vdW-DF3-opt2 run on ZnBiI in Cmcm (remark: without LO-TO splitting) finished: maximum zone-center phonon frequency (no LO-TO splitting) = 183 cm⁻¹